Simulation summary

When monoclinic ORbTl (No. 12) is calculated with DFT-r2SCAN, the cell volume per atom is 25.7 A^3/atom.

We ran DFT-PBEsol on triclinic HKO3Se (No. 2) and found that its cell volume per atom is 14.1 A^3/atom.

We ran DFT-PBEsol on tetragonal Al4RuSc5 (No. 123) and found that its cell volume per atom is 18.1 A^3/atom.

We ran DFT-PBEsol on monoclinic BaS4SnSr (No. 11) and found that its cell volume per atom is 27.5 A^3/atom.

When Zr2N2O (C2/m) is calculated with DFT-PBEsol, the cell volume per atom is 13.7 A^3/atom.

When rhombohedral In4MgNi2 (No. 166) is calculated with DFT-PBEsol, the cell volume per atom is 20.3 A^3/atom.

When monoclinic AgCuSiTe4Zn (No. 5) is calculated with SevenNet-l3i5 (machine-learned potential), the cell volume per atom is 28.9 A^3/atom.

We ran DFT-HSE06 on Cs4CrS4 (I-42m) and found that its cell volume per atom is 37.5 A^3/atom.